| crystal | case | theory | remark | result |
|---|---|---|---|---|
| bare TiN(100) surface | surface Ti atom (bonded to 5 N, and to N of the adsorbate; 0.1 Å below the adsorbate-free surface's top heavy atom) beside intact adsorbed N2, θ = 0.86 nm⁻² | r2SCAN ΔSCF on r2SCAN+rVV10 geometries | its lab check passed, but had no case like this | Ti 2p3/2 chemical shift referenced to the substrate's own Ti 2p3/2 line -0.06 eV; Ti 2p3/2 CLS in the initial-state approximation, relative to the substrate peak -0.02 eV; ΔBE_final(Ti 2p3/2) vs. substrate peak -0.04 eV |
| bare C54-TiSi2(001) | surface Ti atom (bonded to 2 H and 8 Si, and to B of the adsorbate; 0.1 Å above the adsorbate-free surface's top heavy atom) beside reacted B2H6 (rearranged), coverage 0.64 per nm² | RPBE ΔSCF on r2SCAN+rVV10 geometries | its lab check passed, but had no case like this; the thin slab distorts; the surface is metastable, as it has a lower form; other products may be lower | Ti 2p3/2 chemical shift referenced to the substrate's own Ti 2p3/2 line 0.72 eV |